Simulation summary

When Al4PN3 [P-43m] is calculated with DFT (PBEsol), the average volume per atom is 12.7 Å^3/atom. We ran PET-OMAD-S (machine-learned potential) on GeN4SiSn [Pm] ((100) biaxial strain, ε = +4.5%) and found that its average volume per atom is 13.6 Å^3/atom. When GeTiW [P-62m] ((11-20) biaxial strain, ε = +0.5%) is calculated with r2SCAN meta-GGA, the average volume per atom is 15.8 Å^3/atom. When MgZnTe2 [Pm] is calculated with DFT (PBE), the average volume per atom is 31.8 Å^3/atom. When N2OSiTi [Cc] is calculated with MS2, the average volume per atom is 14.1 Å^3/atom. We ran DFT (PBEsol) on Co3PtSi4 [R3] and found that its average volume per atom is 11.5 Å^3/atom. When Ni3PdSn4 [Pm] is calculated with PET-OMAD-S (machine-learned potential), the average volume per atom is 16.9 Å^3/atom. When C2HfTa [P63mc] is calculated with DFT (PBE), the average volume per atom is 14.7 Å^3/atom. We ran r2SCAN meta-GGA on MoS4Sn [Cmmm] (P = 3 GPa) and found that its average volume per atom is 20.5 Å^3/atom. We ran MACE-MPA-0+D3(BJ) (machine-learned potential) on ordered HgS0.6Se0.4 [R3m] and found that its average volume per atom is 27.5 Å^3/atom. We ran r2SCAN meta-GGA on BeGeAs2 [I-42d] and found that its average volume per atom is 19.8 Å^3/atom. When GeN2OSi [P21] ((001) biaxial strain, ε = +1.2%) is calculated with DFT (PBE), the average volume per atom is 13.4 Å^3/atom.